tetragonal In8PdSr2 (space group P4/mmm, No. 123) by r²SCAN → single-crystal elastic constant C11 85.1 GPa, single-crystal elastic constant C12 25.6 GPa, single-crystal elastic constant C13 29.6 GPa, single-crystal elastic constant C33 76.4 GPa, single-crystal elastic constant C44 27.8 GPa, single-crystal elastic constant C66 25.9 GPa
orthorhombic FeCr2B2 (space group Cmmm, No. 65) by r²SCAN → nearest-neighbour B–B distance 1.75 Å, minimum Cr–B interatomic distance 2.15 Å, minimum Fe–B interatomic distance 2.19 Å
monoclinic RuTlKCl6 (space group C2, No. 5), 99Ru Mössbauer effect by r²SCAN+rVV10 → isomer shift (IS) at the Ru site relative to Ru metal -0.41 mm/s, eQV_zz(Ru) 1.45 mm/s, V_zz(Ru) 18.8 ×10²¹ V/m², EFG asymmetry parameter η at the Ru site 0.83
ZrTaCr (space group Imma) by r²SCAN → ρλ product along the least favorable axis 13.7 ×10⁻¹⁶ Ω m²